Simulation summary

* YbPtGe (space group Pnma): DFT (r2SCAN) states at the Fermi level 0.96 per eV per atom
* W$_{3}$MoS$_{8}$ (space group P$\bar{6}$m2): r2SCAN+rVV10 elastic constant (C11) 250 GPa, elastic constant (C12) 59.9 GPa, elastic constant (C13) 10.2 GPa, elastic constant (C33) 49.1 GPa, elastic constant (C44) 15.7 GPa
* AgMnCl$_{5}$ (space group Cc): r2SCAN+U+rVV10 shifted to the HSE06 gap refractive index at long wavelengths 2.38, electronic permittivity 5.64, refractive index at 589 nm 2.69, birefringence at long wavelengths 0.226, birefringence at 589 nm 0.782, onset of direct absorption at 1 per μm 1.54 eV
* Sc$_{5}$Pd$_{6}$Zn (space group Immm): DFT (r2SCAN) unscreened plasma energy of free electrons 4.78 eV, least unscreened plasma energy over polarisations 4.40 eV, lowest plasmon 11.05 eV, plasmonic quality −ε1/ε2 at 633 nm 0.78, sunlight absorbed by an opaque piece 36 %, daylight through a 10 nm film 54 %
* KIn5Cl6 (space group C2/m): r2SCAN+rVV10 mean Bader charge (K) 0.84 e, mean Bader charge (In) 0.75 e, mean Bader charge (Cl) -0.77 e
* La4Ru2Ag (space group P1): DFT (r2SCAN) states at the Fermi level per eV per atom of its element (La 5d) 0.80, states at the Fermi level per eV per atom of its element (La 4f) 0.069, states at the Fermi level per eV per atom of its element (Ru 4d) 0.37, states at the Fermi level per eV per atom of its element (Ag 4d) 0.039
* Ca(SH)Cl (space group C2/m): r2SCAN+rVV10 electron mass within layers 0.87 m_e, electron density of states mass 1.9 m_e, effective density of conduction states at 300 K 6.7e+19 per cm³, distance to the next conduction band 0.27 eV, hole mass 2.4 m_e, hole mass within layers 1.6 m_e
* Na4Al3Si3O12Cl (space group P-43n): DFT (r2SCAN) elastic constant (C11) 91.7 GPa, elastic constant (C12) 42.9 GPa, elastic constant (C44) 35.6 GPa